- tetragonal ordered MnFeCoGa0.5Al0.5 [P-4m2], neutral Co vacancy, supercell size: 32 atoms: PBEsol (remark: doubtful) electronic DOS in a window of about ±0.4 eV centered on the Fermi energy 0.849 states/eV per atom, spin polarization around the Fermi energy 69.58 %, net spin magnetic moment per cell 21.1 μB, maximum site-projected spin moment 2.561 μB
- MgLa2Ge2 [P4/mbm], neutral Mg vacancy, 30-atom cell: r2SCAN electronic DOS in a window of about ±0.4 eV centered on the Fermi energy 0.421 states/eV per atom
- delta′-NbN [P6_3/mmc], Re replacing Nb, 1 out of 18: PBEsol electronic DOS in a window of about ±0.4 eV centered on the Fermi energy 0.205 states/eV per atom
- hexagonal LaPtBi [P6_3mc], neutral La vacancy, supercell size: 54 atoms: HSE06 electronic DOS in a window of about ±0.4 eV centered on the Fermi energy 0.179 states/eV per atom
- tetragonal RhPtPd6 [P4/mmm]: HSE06 electronic DOS in a window of about ±0.4 eV centered on the Fermi energy 1.137 states/eV per atom
- L21 TiCo2Al, Re replacing Al, 1 out of 8: r2SCAN electronic DOS in a window of about ±0.4 eV centered on the Fermi energy 0.347 states/eV per atom, spin polarization around the Fermi energy 85.70 %, net spin magnetic moment per cell 12 μB, maximum site-projected spin moment 1.228 μB
- hexagonal ZrNiCuAl [P-6m2], Na replacing Zr (8-fold site), 1 out of 8: r2SCAN electronic DOS in a window of about ±0.4 eV centered on the Fermi energy 0.519 states/eV per atom
- Sr2Pd4GeAs3 [P-4m2], neutral Pd vacancy (site 3 of 3), 30-atom cell: HSE06 electronic DOS in a window of about ±0.4 eV centered on the Fermi energy 0.407 states/eV per atom
- SrRu2Ge2 [I4/mmm], As substituting for Ge, 1 in 10: r²SCAN+rVV10 electronic DOS in a window of about ±0.4 eV centered on the Fermi energy 0.470 states/eV per atom
- MnRh6Al5 [Cmmm]: r2SCAN electronic DOS in a window of about ±0.4 eV centered on the Fermi energy 0.196 states/eV per atom, spin polarization around the Fermi energy 15.21 %, maximum site-projected spin moment 4.027 μB
- tetragonal ZrTaSi [P4/nmm], neutral B interstitial defect, supercell size: 24 atoms: rev-vdW-DF2 electronic DOS in a window of about ±0.4 eV centered on the Fermi energy 0.433 states/eV per atom
- SnGe14C [P3m1], neutral C vacancy, 64-atom cell: GFN1-xTB (tight binding) electronic DOS in a window of about ±0.4 eV centered on the Fermi energy 0.146 states/eV per atom
- ZrTa3Ir4Si4 [Pm]: r²SCAN+D3(BJ) electronic DOS in a window of about ±0.4 eV centered on the Fermi energy 0.377 states/eV per atom
- tetragonal CeRh2Si2 [I4/mmm], Ir replacing Rh, 1 out of 10: r2SCAN electronic DOS in a window of about ±0.4 eV centered on the Fermi energy 0.939 states/eV per atom, spin polarization around the Fermi energy 44.45 %, net spin magnetic moment per cell 3.407 μB, maximum site-projected spin moment 0.655 μB
- orthorhombic SrAl [Cmcm]: HSE06 electronic DOS in a window of about ±0.4 eV centered on the Fermi energy 0.600 states/eV per atom
- hexagonal Zr12AlIn5N6 [P-62m]: SCAN+rVV10 electronic DOS in a window of about ±0.4 eV centered on the Fermi energy 0.383 states/eV per atom